[r²SCAN+U] indium chromium fluoride InCrF₆ (No. 148): shear modulus = 31.7 GPa, Young's modulus = 70.5 GPa, Poisson ratio = 0.11, density = 4.46 g/cm³, hydrostatic bulk modulus = 25.2 GPa, universal anisotropy index = 3.9
[r2SCAN] MgCr3Pd12 (P4/mmm): shear modulus = 54.4 GPa, Young's modulus = 147 GPa, Poisson ratio = 0.35, density = 10.2 g/cm³, hydrostatic bulk modulus = 161 GPa, universal anisotropy index = 1.4
[r2SCAN] lanthanum cobalt gallium carbide La₂Co₂GaC (No. 71): shear modulus = 30.3 GPa, Young's modulus = 81.7 GPa, Poisson ratio = 0.35, density = 6.99 g/cm³, hydrostatic bulk modulus = 85.2 GPa, universal anisotropy index = 3.1
[r2SCAN] NaCa2ReN4 (Pmn21): shear modulus = 22.5 GPa, Young's modulus = 60.3 GPa, Poisson ratio = 0.34, density = 4.39 g/cm³, hydrostatic bulk modulus = 49.5 GPa, universal anisotropy index = 3.3